Simulation summary

r²SCAN run on monoclinic Co3Si5 [C2/m] finished: formation energy from the elements = -0.41 eV atom⁻¹